Simulation summary

- GeGaAsS [P3m1]: PET-OMAD-S+D3(BJ) (machine-learned potential) G<sub>H</sub> 29.06 GPa, Young's modulus (Voigt–Reuss–Hill average) 70.72 GPa, C<sub>11</sub> 119.0 GPa, C<sub>12</sub> 26.43 GPa, C<sub>13</sub> 19.04 GPa, C<sub>33</sub> 46.56 GPa
- ordered In<sub>0.5</sub>Ga<sub>0.5</sub>F<sub>3</sub> [#148]: DFT (PBEsol) G<sub>H</sub> 30.25 GPa, Young's modulus (Voigt–Reuss–Hill average) 65.30 GPa, C<sub>11</sub> 57.00 GPa, C<sub>12</sub> -13.94 GPa, C<sub>13</sub> 24.93 GPa
- K<sub>5</sub>AuO<sub>2</sub>S [#123]: MACE-MPA-0+D3(BJ) (machine-learned potential) G<sub>H</sub> 10.98 GPa, Young's modulus (Voigt–Reuss–Hill average) 29.10 GPa, C<sub>11</sub> 50.90 GPa, C<sub>12</sub> 7.89 GPa, C<sub>13</sub> 15.06 GPa, C<sub>33</sub> 79.92 GPa
- In<sub>2</sub>GaAl<sub>2</sub>N<sub>5</sub> [#119]: SevenNet-l3i5 (machine-learned potential) G<sub>H</sub> 75.32 GPa, Young's modulus (Voigt–Reuss–Hill average) 194.7 GPa, C<sub>11</sub> 289.7 GPa, C<sub>12</sub> 54.08 GPa, C<sub>13</sub> 128.6 GPa, C<sub>33</sub> 205.8 GPa